Cs2PdI2Br4(101) surface in I4/mmm, I-terminated, with I beneath, from the bulk band edges; r²SCAN+rVV10; IP: 6.08 eV